Computed values

| Crystal | Space group | Case | Method | Remark | Result |
|---|---|---|---|---|---|
| MgPtIn | F-43m | - | DFT (r2SCAN) | - | density of electronic states g(E) within roughly 0.2 eV on either side of the Fermi level 0.429 states/eV per atom; ⟨v_F⟩ 9.280 10⁵ m/s |
| V4NiGa | Cmmm | (100) surface, 9.8 Å film | DFT (LDA) | - | density of electronic states g(E) within roughly 0.2 eV on either side of the Fermi level 1.077 states/eV per atom |
| V-Mo compound V2Mo13 | P-1, #2 | (001) surface plane, 12.7 Å film | DFT (PBEsol) | - | density of electronic states g(E) within roughly 0.2 eV on either side of the Fermi level 0.788 states/eV per atom |
| Mg-Au-In compound MgAuIn | F-43m, #216 | - | DFT (PBEsol) | - | density of electronic states g(E) within roughly 0.2 eV on either side of the Fermi level 0.389 states/eV per atom; ⟨v_F⟩ 10.79 10⁵ m/s; Hill-averaged shear modulus G_H 21.49 GPa; Hill-averaged Young's modulus 58.73 GPa; C11 100.5 GPa; C12 59.77 GPa |
| lithium | - | (0001) surface slab, about 15 Å thick, with Mg for the outermost Li | TASK | - | density of electronic states g(E) within roughly 0.2 eV on either side of the Fermi level 0.427 states/eV per atom |
| Bi2AsTe | R-3m, #166 | (10-10) surface plane, 3.9 Å film | v2-sregTM | doubtful | density of electronic states g(E) within roughly 0.2 eV on either side of the Fermi level 0.466 states/eV per atom |
| V-Cu-Al compound VCuAl | - | (001) surface slab, about 8 Å thick | WC | - | density of electronic states g(E) within roughly 0.2 eV on either side of the Fermi level 0.591 states/eV per atom |
| hafnium titanium nickel silicide HfTiNiSi3 | Amm2, #38 | - | hybrid DFT (HSE06) | - | density of electronic states g(E) within roughly 0.2 eV on either side of the Fermi level 0.432 states/eV per atom |